{"compound": "orthorhombic Na2FeSnS4", "space_group": "Fmm2, No. 42", "system": "fixed Ag2FeSnS4 cell", "method": "PBEsol", "remark": "doubtful: the gap is so narrow that the bands may be inverted", "hole mass (harmonic mean over directions) [m_e]": 0.933}
{"compound": "orthorhombic MgGe2O5", "space_group": "Cmcm, No. 63", "method": "r2SCAN", "remark": "doubtful", "hole mass (harmonic mean over directions) [m_e]": 2.106}